Computed values

* amorphous SiO2 with 4.1 OH per nm², MoCl5 adsorbed on a full inhibitor layer of (dimethylamino)dimethyl(3,3,3-trifluoropropyl)silane (bound by SiMe2(C2H4CF3)(NMe2) + H* → SiC5H10F3* + C2H7N; 2.1 per nm²), 1.45 nm² cell: rev-vdW-DF2//r²SCAN+rVV10 (remark: not checked against measurements; one patch of a glass that a learned potential made; the slab has a lower form) molecular adsorption energy (negative if bound) -0.50 eV
* W(110) (clean surface), TaCl5 adsorbed on a full inhibitor layer of butanethiol (bound by BuSH → C4H9S* + ½ H2; 6.1 per nm²), 1.48 nm² surface unit cell: optB88-vdW//r²SCAN+rVV10 (remark: not checked against measurements) molecular adsorption energy (negative if bound) -0.79 eV
* β-Si3N4(0001) with 6.0 OH and 6.0 NH per nm², carrying the product of O-H* + RuCpEt(CO)2 → O-Ru(C5H5)(CO)2* + C2H6, H2 adsorbed, 1.50 nm² surface unit cell: rev-vdW-DF2//r²SCAN+rVV10 (remark: not checked against measurements; the slab has a lower form) molecular adsorption energy (negative if bound) -0.08 eV
* NiSi(010) without adsorbates, in the Pnma convention that takes b as the shortest axis, tricarbonyl(trimethylenemethane)ruthenium adsorbed on a full inhibitor layer of butanethiol (bound by BuSH → C4H9S* + H*; 4.4 per nm²), less one molecule per cell,, 1.13 nm² surface unit cell: optB88-vdW//r²SCAN+rVV10 (remark: not checked against measurements; a better pose may have been missed; includes a rearrangement of the surface; the reference layer relaxed to a lower form; the slab has a lower form) molecular adsorption energy (negative if bound) -0.37 eV